Simulation summary

cubic ScCd₂SbO₆ (space group Fm3̄m) / DFT (PBE) / calculated band gap: 0.00 eV
WS₂, 2D form, uniaxially strained in-plane by +1.5%, normal to a shortest lattice vector / DFT (PBE) / calculated band gap: 0.00 eV
monoclinic W₄S₅Se₃ (space group Pm), biaxially strained by +1% in the (001) plane, cell otherwise fixed / HSE06@PBE / calculated band gap: 1.18 eV
TiSi2 (space group I4/mmm) / DFT (PBE) / calculated band gap: 0.00 eV [measured: TiSi2 (face-centred orthorhombic, Fddd): band gap = 0 eV (a metal, no gap)]
tetragonal Al₅Ga₃N₈ (space group P4̄), under biaxial strain of -3.6% in the (100) plane / HSE06@PBE / calculated band gap: 4.43 eV
rhombohedral GeSb₂S₄ (space group R3m), under biaxial strain of -0.75% in the (0001) plane / DFT (r2SCAN) / calculated band gap: 0.20 eV
tetragonal Li₂BiVO₆ (space group P4/m), fixed Li₂BiNbO₆ cell / HSEsol / calculated band gap: 0.00 eV
rhombohedral BiAlO₃, external pressure of 3 GPa / DFT (PBE) / calculated band gap: 2.84 eV
tetragonal Zn₂SSe (space group P4̄m2), under biaxial strain of +1.6% in the (110) plane / GW (G0W0@PBEsol) / calculated band gap: 2.24 eV
rhombohedral Ga₂Al₂SbAs₃ (space group R3m), under biaxial strain of +1.5% in the (112̄0) plane / HSE06@PBE / calculated band gap: 0.83 eV
rhombohedral CdHgSe₂ (space group R3m), under biaxial strain of -3% in the (0001) plane / HSEsol / calculated band gap: 0.39 eV
trigonal MgZnAsI (space group P3m1) / PBE+D3(BJ) / calculated band gap: 0.55 eV
hexagonal ZnTe (space group P6₄22), under biaxial strain of +0.75% in the (0001) plane / HSE06@PBE / calculated band gap: 1.13 eV [measured: unstrained ZnTe (F-43m): band gap = 2.3 eV (bulk)]
orthorhombic CaCl₂ (space group Pnnm) / HSEsol / calculated band gap: 7.00 eV [measured: band gap = 10.5 eV (single crystal, XPS and quantum yield)]
orthorhombic Ga₂SeS (space group Pmn2₁) / PBE+D3(BJ) / calculated band gap: 1.29 eV
corundum-type Ga₂O₃ / AM05 / calculated band gap: 2.22 eV [measured: band gap = 5.1 eV (α, corundum)]